| crystal | space group | case | theory | remark | result |
|---|---|---|---|---|---|
| MgO | Fm-3m | Zr on Mg's site, charge +1, 1 unpaired electron, no free-carrier scattering, 1e20 defects/cm³ | HSE06 (partly with r2SCAN force constants) + T-matrix and Boltzmann transport | the same calculation in r2SCAN missed its lab check on dopants that give free carriers; the defect's scattering is probably a little low; leaves out scattering by the defect's spin or reorientation | average phonon-defect relaxation rate 1/τ at 2 THz, force-constant change only 0.32 ns⁻¹; average phonon-defect relaxation rate 1/τ at 3 THz, force-constant change only 1.7 ns⁻¹; average phonon-defect relaxation rate 1/τ at 4 THz, force-constant change only 5.3 ns⁻¹; average phonon-defect relaxation rate 1/τ at 6 THz, force-constant change only 20 ns⁻¹; average phonon-defect relaxation rate 1/τ at 8 THz, force-constant change only 66 ns⁻¹; average phonon-defect relaxation rate 1/τ at 12 THz, force-constant change only 170 ns⁻¹ |
| ZnTe | - | Sn incorporated on the Zn sublattice, neutral, off-site Sn, vacancy–interstitial-like, defect concentration 1×10²⁰ cm⁻³ | r2SCAN + T-matrix and Boltzmann transport | this method missed its lab check | average phonon-defect relaxation rate 1/τ at 0.5 THz, force-constant change only 0.39 ns⁻¹; average phonon-defect relaxation rate 1/τ at 1 THz, force-constant change only 15 ns⁻¹; average phonon-defect relaxation rate 1/τ at 1.5 THz, force-constant change only 75 ns⁻¹; average phonon-defect relaxation rate 1/τ at 2 THz, force-constant change only 77 ns⁻¹ |
| 4H-SiC | - | interstitial Cl atom, 4H polytype, +1 charge state, defect concentration 1×10²⁰ cm⁻³, free-carrier scattering neglected | r2SCAN + T-matrix and Boltzmann transport | this method missed its lab check on dopants that give free carriers; the defect's scattering is probably a little low | average phonon-defect relaxation rate 1/τ at 2 THz, force-constant change only 0.060 ns⁻¹; average phonon-defect relaxation rate 1/τ at 3 THz, force-constant change only 0.34 ns⁻¹; average phonon-defect relaxation rate 1/τ at 4 THz, force-constant change only 1.3 ns⁻¹; average phonon-defect relaxation rate 1/τ at 6 THz, force-constant change only 11 ns⁻¹; average phonon-defect relaxation rate 1/τ at 8 THz, force-constant change only 96 ns⁻¹; average phonon-defect relaxation rate 1/τ at 12 THz, force-constant change only 96 ns⁻¹ |
| alpha-Al2O3 | R-3c | Bi on Al's site, charge +2, no free-carrier scattering, 1e20 defects/cm³ | HSE06 (partly with r2SCAN force constants) + T-matrix and Boltzmann transport | the same calculation in r2SCAN missed its lab check on dopants that give free carriers; the defect's scattering is probably a little low | average phonon-defect relaxation rate 1/τ at 2 THz, force-constant change only 0.45 ns⁻¹; average phonon-defect relaxation rate 1/τ at 3 THz, force-constant change only 2.4 ns⁻¹; average phonon-defect relaxation rate 1/τ at 4 THz, force-constant change only 8.5 ns⁻¹; average phonon-defect relaxation rate 1/τ at 6 THz, force-constant change only 65 ns⁻¹; average phonon-defect relaxation rate 1/τ at 8 THz, force-constant change only 130 ns⁻¹; average phonon-defect relaxation rate 1/τ at 12 THz, force-constant change only 170 ns⁻¹ |
| zinc-blende BP | F-43m | F on P's site, charge -1, 1 unpaired electron, F relaxed off the site, no free-carrier scattering, 1e20 defects/cm³ | r2SCAN + T-matrix and Boltzmann transport | this method missed its lab check on dopants that give free carriers; leaves out scattering by the defect's spin or reorientation | average phonon-defect relaxation rate 1/τ at 1.5 THz, force-constant change only 0.20 ns⁻¹; average phonon-defect relaxation rate 1/τ at 2 THz, force-constant change only 0.69 ns⁻¹; average phonon-defect relaxation rate 1/τ at 3 THz, force-constant change only 6.1 ns⁻¹; average phonon-defect relaxation rate 1/τ at 4 THz, force-constant change only 240 ns⁻¹; average phonon-defect relaxation rate 1/τ at 6 THz, force-constant change only 130 ns⁻¹; average phonon-defect relaxation rate 1/τ at 8 THz, force-constant change only 130 ns⁻¹ |
| ZnInGaO4 | R3m | Mg on Zn's site, ordered model, neutral, 1e20 defects/cm³ | HSE06 (partly with r2SCAN force constants) + T-matrix and Boltzmann transport | the same calculation in r2SCAN missed its lab check; the real, disordered material conducts heat much less well | average phonon-defect relaxation rate 1/τ at 1 THz, force-constant change only 0.0054 ns⁻¹; average phonon-defect relaxation rate 1/τ at 1.5 THz, force-constant change only 0.046 ns⁻¹ |